{"compound": "Y₆RhS₄", "space_group": "#63", "method": "r²SCAN", "elastic constant C11 [GPa]": 149, "elastic constant C12 [GPa]": 69.1, "elastic constant C13 [GPa]": 46.5, "elastic constant C22 [GPa]": 126, "elastic constant C23 [GPa]": 54.5, "elastic constant C33 [GPa]": 149}
{"compound": "YPdSi₂", "space_group": "#62", "method": "r²SCAN", "elastic constant C44 [GPa]": 78.6, "elastic constant C55 [GPa]": 71.4, "elastic constant C66 [GPa]": 79.1}
{"compound": "C4H6CuO5", "space_group": "Pmn21", "method": "r2SCAN+rVV10", "elastic constant C44 [GPa]": 14.8, "elastic constant C55 [GPa]": 16.3, "elastic constant C66 [GPa]": 11.0}
{"compound": "CaLaAgGa", "space_group": "#216", "method": "r²SCAN", "elastic constant C11 [GPa]": 66.9, "elastic constant C12 [GPa]": 42.6, "elastic constant C44 [GPa]": 32.1}
{"compound": "C₅H₆AgClN₂O₄", "space_group": "#2", "method": "r2SCAN+rVV10", "elastic constant C45 [GPa]": 1.1, "elastic constant C46 [GPa]": 0.9, "elastic constant C56 [GPa]": 1.4}
{"compound": "Rb₃PdF₅", "space_group": "#127", "method": "r²SCAN", "elastic constant C11 [GPa]": 39.6, "elastic constant C12 [GPa]": 17.0, "elastic constant C13 [GPa]": 22.8, "elastic constant C33 [GPa]": 51.4, "elastic constant C44 [GPa]": 4.7, "elastic constant C66 [GPa]": 17.6}
{"compound": "AgBi₂SnSe₅", "space_group": "#36", "method": "r2SCAN+rVV10", "elastic constant C44 [GPa]": 14.7, "elastic constant C55 [GPa]": 4.0, "elastic constant C66 [GPa]": 7.9}
{"compound": "AgAlS₂", "space_group": "#166", "method": "r²SCAN", "elastic constant C11 [GPa]": 122, "elastic constant C12 [GPa]": 35.8, "elastic constant C13 [GPa]": 37.5, "elastic constant C33 [GPa]": 280, "elastic constant C44 [GPa]": 3.9, "elastic constant C14 [GPa]": 5.5}